Simulation summary

Task: estimate the BEEF-vdW on rescaled rev-vdW-DF2 geometries result for near-surface F out-diffusion in tetragonal MoSi₂(112) (Si-terminated) (most weakly bound atom of a 4.8 atoms/nm² F adlayer (4 per cell), the rest remaining adsorbed, from its most stable site at a depth of 2.15–4.3 Å to its most stable subsurface site within 2.15 Å of the surface) (remark: not checked against measurements; metastable, as a structure with a displaced host atom lies lower; not the effective barrier, as the route passes a lower minimum that would trap the atom).
Answer: energy of the saddle point relative to the starting site (without zero-point energy) 1.15 eV

Q: What does optB88-vdW//rev-vdW-DF2 give for HCHO(ads) → CH₂(ads) + O(ads) on Mo(110) at an I precoverage of 6.2 nm⁻² (slab cell with a surface area of 1.12 nm²) (remark: not checked against measurements)?
A: The reaction energy (each species adsorbed separately) is -1.73 eV.

Q: What does r2SCAN+rVV10//rev-vdW-DF2 give for CH₃N(CH₃)CH₂C(CH₃)O on Al-terminated NiAl(100) (remark: the same calculation in rev-vdW-DF2 missed its lab check on binding energies)?
A: The harmonic free energy of adsorption at 10 Pa (200 °C) is -2.01 eV, the harmonic free energy of adsorption at 10 Pa (300 °C) is -1.68 eV and the harmonic free energy of adsorption at 10 Pa (400 °C) is -1.35 eV.

Q: What does hybrid DFT (HSE06) give for the Si-Ti pair (Si(Hf)–Ti(Hf)) in HfSiO₄ (space group I4₁/amd, tetragonal) (charge +1, spin 1/2, about C1 symmetry, nucleus: Si with 5 O at 1.72 to 1.85 Å and 1 Si at 2.53 Å, part of the defect, 3.05 Å from the atom with the most spin)?
A: The net spin on the atom (in its Voronoi cell) is -0.002 electrons and the net p spin on the atom (in its PAW sphere) is -0.001 electrons.

Q: What does DFT (r2SCAN) give for S at the Σ11 (113)[1-10] symmetric tilt grain boundary in fcc Ag (one solute atom per 0.70 nm²) (remark: not checked against measurements)?
A: The free-surface segregation energy from a substitutional site in bulk Ag (negative if bound) (solute at its most stable site on either fracture surface) is -1.35 eV.

Q: What does HSE06 on r2SCAN geometries give for an O atom (bonded to 2 In and 2 Zn at 1.97 to 2.12 Å) in non-crystalline In–Ga–Zn oxide with [In]:[Ga]:[Zn] = 1:3:6 (pristine, quenched model 6) (remark: such values missed their lab check; a learned potential made the glass)?
A: The quadrupole coupling C_Q of ¹⁷O is -2.85 MHz.

Q: What does PBEsol on r2SCAN geometries give for Ag on Ta's site in amorphous Ni50Ta50 (mean over sites) (remark: the same calculation in r2SCAN missed its lab check; a learned potential made the glass; only 2 sites gave a value; sites were chosen for an easy hop of the host's atom)?
A: The activation energy of the vacancy hop relative to Ta's own (barrier difference less binding) is -0.07 eV.

Q: What does DFT (r2SCAN) give for an O atom (bonded to 4 In; 3.37 Å from the defect) at interstitial H (charge -1; as a hydroxyl; nearest metals Ga at 2.4 Å, In at 2.6 Å, In at 2.7 Å, In at 2.8 Å and In at 2.9 Å) in amorphous In-Ga oxide (In:Ga = 3:1) (remark: such values missed their lab check; a learned potential made the glass; metals trap two of the electrons, and in HSE06 such forms are almost never as stable as charge +1; includes a lasting rearrangement of the glass)?
A: The quadrupole coupling C_Q of ¹⁷O is -2.23 MHz and the field-gradient asymmetry η is 0.88.